DFT results

[PBEsol+DMFT] Co5CuMo2 (Amm2): highest long-lived on-site d-electron moment in the paramagnetic (PM) phase = 0.210 μ_B, max. instantaneous d moment = 1.778 μ_B, quasiparticle mass enhancement factor m*/mb = 1.425
[DFT (PBEsol)] Nb3Ti3Ge4 (Amm2), +1% biaxial strain in the (001) plane: density of states N(E) averaged over approximately EF ± 0.2 eV = 0.409 states/eV per atom, strain energy Es = 2.796 meV atom⁻¹, average in-plane stress (σxx + σyy)/2 (tensile > 0) = 2.899 GPa